Simulation summary

Task: estimate the PBEsol ΔSCF on r²SCAN+rVV10 geometries result for a C atom (bonded to 3 H and Al; C-Al 1.95 Å) of intact adsorbed AlMe2Cl on α-quartz SiO₂(101̄0) carrying 7.6 nm⁻² of vicinal silanols (coverage 0.76 per nm²) (remark: its lab check passed, but had no case like this).
Answer: C 1s BE (vs. E_vac of the adsorbate-free surface, one-point calibration to experiment) 288.69 eV

Task: estimate the PBEsol ΔSCF on r²SCAN+rVV10 geometries result for a C atom (bonded to 3 H and O) of intact adsorbed MeOH on clean amorphous HfO₂ surface (coverage 0.84 per nm²) (remark: its lab check passed, but had no case like this; one small patch, and a learned potential made the glass; at best metastable, as a reacted form is lower).
Answer: C 1s BE (vs. E_vac of the adsorbate-free surface, one-point calibration to experiment) 292.05 eV

Q: What does PBEsol ΔSCF on r²SCAN+rVV10 geometries give for a C atom (bonded to H, O and 2 C) of intact adsorbed AlMe2(OiPr) on bare (0001) face of beta-Si₃N₄ (coverage 0.67 per nm²) (remark: its lab check passed, but had no case like this; the surface is metastable, as it has a lower form; at best metastable, as a reacted form is lower)?
A: The C 1s BE (vs. E_vac of the adsorbate-free surface, one-point calibration to experiment) is 292.76 eV.

Task: estimate the PBEsol ΔSCF on r²SCAN+rVV10 geometries result for a C atom (bonded to N and 3 C; one of 2 alike) of intact adsorbed W(NtBu)2(NMe2)2 on bare cubic TaN(100), distorted (coverage 0.65 per nm²) (remark: its lab check passed, but had no case like this; the thin slab distorts; the surface is metastable, as it has a lower form; the slab is probably too thin, so it may be 0.4 eV off; at best metastable, as a reacted form is lower; a bond of the surface opens; the hole is probably overscreened in this small cell; a charge-transfer final state, so the main line may lie higher).
Answer: binding energy of the C 1s photoemission line (zero at the Fermi level, calibrated using one measured line) 286.82 eV

Q: What does PBEsol ΔSCF on r²SCAN+rVV10 geometries give for a C atom (in C5H7O2; bonded to O and 2 C; one of 2 alike) of reacted acetylacetone (enol) (split into C5H7O2 (on Zn) and H (on O)) on hydroxylated wurtzite ZnO(10-10), with 3.0 terminal OH, 3.0 bridging OH and 3.0 H2O per nm² (coverage 0.75 per nm²) (remark: other products may be lower; less sure, as electrons probably drifted into a level that the hole pulls down)?
A: The C 1s BE (vs. E_vac of the adsorbate-free surface, one-point calibration to experiment) is 291.47 eV.

Task: estimate the RPBE ΔSCF on r²SCAN+rVV10 geometries result for a C atom (in C2H5; bonded to 2 H and C, and to 2 Cu of the surface) of the adsorbed product of the step ZnEt* → Zn* + Et* (earlier: ZnEt2 dissociates at its bond to Et) on adsorbate-free Cu(111) (coverage 1.14 per nm²) (remark: its lab check passed, but had no case like this; the product may have lower forms).
Answer: binding energy of the C 1s photoemission line (zero at the Fermi level, calibrated using one measured line) 283.58 eV

Task: estimate the PBEsol ΔSCF on r²SCAN+rVV10 geometries result for a C atom (bonded to 2 C and N) of intact adsorbed aniline on Si0.5Ge0.5(100)-(2×1), with one Cl on each dimer atom (coverage 0.82 per nm²) (remark: one random arrangement of the alloy).
Answer: C 1s BE (vs. E_vac of the adsorbate-free surface, one-point calibration to experiment) 291.44 eV

Task: estimate the PBEsol ΔSCF on r²SCAN+rVV10 geometries result for a C atom (in C8H20N2Si; bonded to 2 H, N and C; C-N 1.50 Å, C-C 1.52 Å; one of 2 alike) of reacted SiH2(NEt2)2 (split into C8H20N2Si (on O and Ru) and 2 × H (on Ru)) on (2×2)-O/Ru(0001) (0.25 ML, hcp hollow) (coverage 0.57 per nm²) (remark: its lab check passed, but had no case like this; other products may be lower).
Answer: binding energy of the C 1s photoemission line (zero at the Fermi level, calibrated using one measured line) 285.38 eV

Q: What does HSE06 ΔSCF on r²SCAN+rVV10 geometries give for a surface C atom (bonded to 3 C, and to S of the adsorbate; 0.1 Å above the adsorbate-free surface's top heavy atom) beside reacted EtSH (split into C2H5S (on C) and H (on C)) on bare diamond(100), with symmetric dimers (2×1) (coverage 0.99 per nm²) (remark: its lab check passed, but had no case like this; other products may be lower)?
A: The C 1s BE (vs. E_vac of the adsorbate-free surface, one-point calibration to experiment) is 291.13 eV and the C 1s core-level shift with respect to the substrate line is 0.13 eV.

Task: estimate the r²SCAN ΔSCF on r²SCAN+rVV10 geometries result for a C atom (bonded to 3 H and Si, and to Al of the surface) of intact adsorbed SiMe3(NMe2) on (0001)-oriented AlN with three-quarters of a monolayer of fluorine atoms, referenced to the topmost aluminum layer (coverage 1.00 per nm²) (remark: its lab check passed, but had no case like this; the slab has an unscreened polarization field; the slab's own field lowers the top's lines by roughly 0.55 eV against the substrate's; a bond of the surface opens).
Answer: C 1s BE (vs. E_vac of the adsorbate-free surface, one-point calibration to experiment) 290.38 eV

Task: estimate the r²SCAN ΔSCF on r²SCAN+rVV10 geometries result for a C atom (in C8H10O2Ru; bonded to 3 H and C; one of 2 alike) of the adsorbed product of the step Ru(dmbd)(CO)3 → Ru(dmbd)(CO)2* + CO* (dmbd = 2,3-dimethylbutadiene) on adsorbate-free W(110) (coverage 0.88 per nm²) (remark: its lab check passed, but had no case like this; the product may have lower forms).
Answer: binding energy of the C 1s photoemission line (zero at the Fermi level, calibrated using one measured line) 284.54 eV

Q: What does r²SCAN ΔSCF on r²SCAN+rVV10 geometries give for a C atom (in C2H3O2; bonded to 3 H and C) of reacted acetic acid (split into C2H3O2 (on Y) and H (on O)) on fluorinated bixbyite Y2O3(111), with 3.1 bridging F per nm² (coverage 0.52 per nm²) (remark: its lab check passed, but had no case like this; other products may be lower)?
A: The C 1s BE (vs. E_vac of the adsorbate-free surface, one-point calibration to experiment) is 290.41 eV.

Q: What does PBEsol ΔSCF on r²SCAN+rVV10 geometries give for a C atom (bonded to H and 2 C, and to Ni of the surface) of intact adsorbed CpH on clean NiSi(010) (Pnma setting, b the shortest axis) (coverage 0.89 per nm²) (remark: its lab check passed, but had no case like this; the thin slab distorts; the surface is metastable, as it has a lower form)?
A: The binding energy of the C 1s photoemission line (zero at the Fermi level, calibrated using one measured line) is 284.36 eV.

Q: What does HSE06 ΔSCF on r²SCAN+rVV10 geometries give for a C atom (bonded to 3 H and N; one of 6 alike) of intact adsorbed HfCp(NMe2)3 on clean Ge(100)-p(2×2) with buckled dimers (coverage 0.78 per nm²) (remark: its lab check passed, but had no case like this; partly dissociated, with a bond stretched by over 18%)?
A: The C 1s BE (vs. E_vac of the adsorbate-free surface, one-point calibration to experiment) is 290.53 eV.

Q: What does RPBE ΔSCF on r²SCAN+rVV10 geometries give for a C atom (in C2H5Zn; bonded to 3 H and C) of the adsorbed product of the step ZnEt2 → ZnEt* + Et* on adsorbate-free Ni(111) (coverage 1.20 per nm²) (remark: its lab check passed, but had no case like this; the product may have lower forms; the hole is probably overscreened in this small cell; a charge-transfer final state, so the main line may lie higher)?
A: The binding energy of the C 1s photoemission line (zero at the Fermi level, calibrated using one measured line) is 284.36 eV.

Q: What does PBEsol ΔSCF on r²SCAN+rVV10 geometries give for a C atom (in CH3In; bonded to 3 H and In) of reacted InMe3 (split into CH3In (on Pt) and 2 × CH3 (on Pt)) on adsorbate-free Pt(111) (coverage 0.94 per nm²) (remark: its lab check passed, but had no case like this; other products may be lower; a charge-transfer final state, so the main line may lie higher)?
A: The binding energy of the C 1s photoemission line (zero at the Fermi level, calibrated using one measured line) is 283.71 eV.

Task: estimate the r²SCAN ΔSCF on r²SCAN+rVV10 geometries result for a C atom (in C4H13N2OTi; bonded to 3 H and N; one of 4 alike) of the adsorbed product of the step O-Ti(NMe2)3* + H2O → O-Ti(NMe2)2(OH)* + HNMe2 (earlier: Ti(NMe2)4 binds at O-H and loses NMe2 as HNMe2) on a-InGaZnO₄ with OH coverage of 6.9 nm⁻² (coverage 0.86 per nm²) (remark: its lab check passed, but had no case like this; one small patch, and a learned potential made the glass; the surface is metastable, as it has a lower form; the product may have lower forms).
Answer: C 1s BE (vs. E_vac of the adsorbate-free surface, one-point calibration to experiment) 290.48 eV

Task: estimate the RPBE ΔSCF on r²SCAN+rVV10 geometries result for a C atom (bonded to 3 H and Ga, and to Co of the surface) of intact adsorbed GaMe3 on adsorbate-free Co(0001) (coverage 1.19 per nm²) (remark: its lab check passed, but had no case like this; at best metastable, as a reacted form is lower).
Answer: binding energy of the C 1s photoemission line (zero at the Fermi level, calibrated using one measured line) 283.09 eV

Task: estimate the HSE06 ΔSCF on r²SCAN+rVV10 geometries result for a C atom (bonded to 3 H and N; one of 8 alike) of intact adsorbed Sn(NMe2)4 on GaN(101̄0) (clean surface) (coverage 1.01 per nm²) (remark: its lab check passed, but had no case like this).
Answer: C 1s BE (vs. E_vac of the adsorbate-free surface, one-point calibration to experiment) 290.85 eV

Task: estimate the PBEsol ΔSCF on r²SCAN+rVV10 geometries result for a C atom (in C2H5Al; bonded to 2 H, C and Al) of the adsorbed product of the step O-H* + O-AlEt2* → (O)2AlEt* + C2H6 (earlier: AlEt3 monomer binds at O-H and loses Et as C2H6) on a-Ta₂O₅ with OH coverage of 4.7 nm⁻² (coverage 0.79 per nm²) (remark: its lab check passed, but had no case like this; one small patch, and a learned potential made the glass; the surface is metastable, as it has a lower form; the product may have lower forms).
Answer: C 1s BE (vs. E_vac of the adsorbate-free surface, one-point calibration to experiment) 288.28 eV

Task: estimate the HSE06 ΔSCF on r²SCAN+rVV10 geometries result for a C atom (bonded to 2 O, and to O and Zr of the surface) of intact adsorbed CO2 on hydroxylated monoclinic ZrO2(-111), with 4.5 bridging OH per nm² (coverage 0.75 per nm²) (remark: its lab check passed, but had no case like this; a bond of the surface opens; less sure, as electrons probably drifted into a level that the hole pulls down).
Answer: C 1s BE (vs. E_vac of the adsorbate-free surface, one-point calibration to experiment) 294.71 eV

Task: estimate the r²SCAN ΔSCF on r²SCAN+rVV10 geometries result for a C atom (in C5H7O2; bonded to H and 2 C) of reacted acetylacetone (enol) (split into C5H7O2 (on La) and H (on O)) on bare h-La₂O₃(0001) (coverage 0.83 per nm²) (remark: its lab check passed, but had no case like this; other products may be lower; a little less sure, as it converged slowly).
Answer: C 1s BE (vs. E_vac of the adsorbate-free surface, one-point calibration to experiment) 289.04 eV

Task: estimate the HSE06 ΔSCF on r²SCAN+rVV10 geometries result for a C atom (in a molecule with no bond to the surface; bonded to 3 H and C) of intact adsorbed HexSH on hydroxylated α-Al₂O₃(0001) slab carrying 15.3 bridging OH groups per square nanometer of surface (coverage 0.73 per nm²) (remark: its lab check passed, but had no case like this).
Answer: C 1s BE (vs. E_vac of the adsorbate-free surface, one-point calibration to experiment) 289.49 eV

Task: estimate the PBEsol ΔSCF on r²SCAN+rVV10 geometries result for a C atom (bonded to 3 H and N; one of 6 alike) of intact adsorbed HfCp(NMe2)3 on GaAs(110) (clean surface) (coverage 0.74 per nm²) (remark: its lab check passed, but had no case like this).
Answer: C 1s BE (vs. E_vac of the adsorbate-free surface, one-point calibration to experiment) 290.20 eV